Calculated properties

Al2Nb3Ti2Si2 (Pnma) / r2SCAN / formation enthalpy: -0.51 eV atom⁻¹
HfY8N8F2 (C2/m) / r2SCAN+rVV10 / formation enthalpy: -2.35 eV atom⁻¹
Ba4Fe6O12Te (I-43m) / r2SCAN+U+rVV10 / bulk modulus: 67 GPa
KB4P5 (P222_1) / r2SCAN / magnetization M: 0.00 μB per atom
Zr4Be2Si2C7 (P-3m1) / r2SCAN / theoretical bandgap energy: 0.00 eV
MgCdS2 (Pna21), (210) surface / r2SCAN+rVV10 / γ_surf: 0.64 J/m²
FeNi2Te (I4/mmm), (001) surface, slab: large / r2SCAN / ΔE_O* (r2SCAN): 2.36 eV
Ti2WNi (Fm-3m) / PBEsol / formation enthalpy: -0.19 eV atom⁻¹
NaCsSi6As6 (P2_1/m) / r2SCAN / volumetric mass density: 3.32 g/cm³ / cohesive energy per atom: 3.67 eV atom⁻¹
KBTeO5(001) (Pna2_1) / r2SCAN / γ_surf: 0.81 J/m²
Cu3WO6 (Pa-3) / r2SCAN / formation enthalpy: -1.36 eV atom⁻¹
Ca11Sb12O41 (P3m1) / HSE06 / formation enthalpy: -2.07 eV atom⁻¹
Ca3GeSe2S2 (Cm) / r2SCAN+rVV10 / ionisation energy of a hydrogen-like donor: 12.4 meV / effective donor Bohr radius a_D: 35.4 Å / static permittivity ε_s in the screened Coulomb potential of a point charge: 16.2
CaF2-type cobalt disilicide(110), nonmagnetic calculation / PBEsol / γ_surf: 2.01 J/m²
PdPt2Si(101) (Pnma) / r2SCAN / work function φ: 4.92 eV
RbBaAu3 (Cmcm) / r2SCAN / volumetric mass density: 8.70 g/cm³ / cohesive energy per atom: 3.19 eV atom⁻¹ / density of states at the Fermi level: 0.257 per eV per atom
AlPd2Li (Fm-3m) / r2SCAN / magnetization M: 0.00 μB per atom
Al2Th(110) (I4_1/amd) / r2SCAN / γ_surf: 1.43 J/m²
alpha-ThC2 (C2/c), (10-1) surface / r2SCAN / γ_surf: 1.03 J/m²
Zr2NaN3 (I4/mmm) / r2SCAN / energy relative to competing phases: 88 meV per atom
Sr2PN3 (Cmce) / HSE06 / theoretical bandgap energy: 3.42 eV
W16Mo15Sb (Immm) / r2SCAN / formation enthalpy: 0.04 eV atom⁻¹
Y2Pd5Si2 (P4/mmm), (113) surface / r2SCAN / γ_surf: 1.54 J/m²
Cs2Sc3O2N2 (P21/m) / r2SCAN+rVV10 / volumetric mass density: 2.85 g/cm³ / cohesive energy per atom: 5.56 eV atom⁻¹